Calculated properties

We ran r2SCAN on monoclinic LaHgGe (space group C2/m) and found that its Re εr at 633 nm wavelength is 2.9 and its imaginary permittivity ε″ at 633 nm is 13.
We ran r2SCAN on tetragonal TlCu6S4 (space group I4/mmm) and found that its Re εr at 633 nm wavelength is 10 and its imaginary permittivity ε″ at 633 nm is 4.8.
We ran r2SCAN on tetragonal Zr2MnPd (space group P4/mmm) and found that its Re εr at 633 nm wavelength is -4.9 and its imaginary permittivity ε″ at 633 nm is 20.
When hexagonal Zr3Rh3Zn2 (space group P6_3/mcm) is calculated with r2SCAN, the Re εr at 633 nm wavelength is -3.1 and the imaginary permittivity ε″ at 633 nm is 21.
When cubic perovskite LaMnO3 is calculated with r²SCAN+U, the Re εr at 633 nm wavelength is 0.67 and the imaginary permittivity ε″ at 633 nm is 3.2.
When rhombohedral MgIn4SnSe8 (space group R3m) is calculated with r²SCAN+rVV10, the Re εr at 633 nm wavelength is 8.3 and the imaginary permittivity ε″ at 633 nm is 2.0.
We ran r2SCAN on tetragonal Ni2Rh4GaAl (space group P4/mmm) and found that its Re εr at 633 nm wavelength is 0.45 and its imaginary permittivity ε″ at 633 nm is 36.
When orthorhombic ErSi (space group Cmcm) is calculated with r2SCAN, the Re εr at 633 nm wavelength is 9.1 and the imaginary permittivity ε″ at 633 nm is 13.
We ran r2SCAN on orthorhombic TaNiB (space group Pnma) and found that its Re εr at 633 nm wavelength is 5.2 and its imaginary permittivity ε″ at 633 nm is 25.
When orthorhombic Ba3Ag3Zn8 (space group Immm) is calculated with r2SCAN, the Re εr at 633 nm wavelength is -6.2 and the imaginary permittivity ε″ at 633 nm is 14.
We ran r2SCAN on orthorhombic Ca6CuAg5 (space group Cmmm) and found that its Re εr at 633 nm wavelength is -9.9 and its imaginary permittivity ε″ at 633 nm is 9.1.
When Rh3Cu2Sb (space group P-3m1) is calculated with r2SCAN, the Re εr at 633 nm wavelength is -0.39 and the imaginary permittivity ε″ at 633 nm is 21.